Calculated properties

At the GGA-PBEsol level, Ge substituting for Si (next to 3 Hf, 2 Si and 4 Zr) in ZrHfSi2 (space group P21/m) (1 in 16) shows a substitutional energy of 0.32 eV.
At the PET-OMat-S (machine-learned potential) level, a Sb atom occupying a Si lattice site (SbSi) (next to 3 Si and 1 Sn) in ordered Sn$_{0.25}$Si$_{0.75}$ (space group R3m, no. 160) (1 in 21) shows a substitutional energy of 0.37 eV.
According to r²SCAN, an Au atom occupying a Cd lattice site (AuCd) in wurtzite cadmium sulfide (1 in 18) has a substitutional energy of 2.86 eV.
At the GGA-PBE level, a Si atom occupying an Al lattice site (SiAl) in CaF2-type platinum dialuminide (1 in 16) (remark: doubtful: it includes the strain energy of another functional's geometry) shows a substitutional energy of 0.44 eV.
At the revPBE+D3(BJ) level, a Bi atom occupying a Pb lattice site (BiPb) in PbAu$_2$Ca$_2$ (space group P4/mbm, no. 127) (1 in 6) (remark: doubtful: it includes the strain energy of another functional's geometry) shows a substitutional energy of -0.40 eV.
According to GGA-PBE, an As atom occupying a Se lattice site (AsSe) in a sheet of GeSSe (1 in 12) (remark: doubtful) has a substitutional energy of 1.18 eV.
At the MACE-MPA-0 (machine-learned potential) level, an In atom occupying an Al lattice site (InAl) in AlCuSi$_2$N$_4$ (space group I-4, no. 82) (1 in 4) shows a substitutional energy of 3.10 eV.
At the SevenNet-l3i5 (machine-learned potential) level, an I atom occupying a Se lattice site (ISe) in HgCdSSe (space group P3m1, no. 156) (1 in 9) shows a substitutional energy of -0.04 eV.